According to r2SCAN+U, monoclinic Bi₂InCrO₆ (P2₁/c, #14) has an average on-site plus induced spin moment μs per Cr of 3 μ_B.
According to r2SCAN+U, monoclinic Ag₂MnF₈ (C2/m, #12) has an average on-site plus induced spin moment μs per Ag of 1 μ_B and an average on-site plus induced spin moment μs per Mn of 3 μ_B.
At the DFT (r2SCAN) level, monoclinic Na₂CrF₈ (C2/m, #12) shows an average on-site plus induced spin moment μs per Cr of 2 μ_B.
According to DFT (r2SCAN), La2CuFeO6 (C2/m) has an average on-site plus induced spin moment μs per Cu of 1.27 μ_B and an average on-site plus induced spin moment μs per Fe of 4.26 μ_B.
According to DFT (r2SCAN), cubic Cu₃MgFe₄O₁₂ (Im-3, #204) has an average on-site plus induced spin moment μs per Fe of 4.24 μ_B.
According to r2SCAN+U, orthorhombic Eu (Cmme, #67) has an average on-site plus induced spin moment μs per Eu of 7.78 μ_B.
At the DFT (r2SCAN) level, YCoGa (Pnma) shows an average on-site plus induced spin moment μs per Co of 1.16 μ_B.
According to DFT (r2SCAN), thiospinel MgCr₂S₄ has an average on-site plus induced spin moment μs per Cr of 3 μ_B.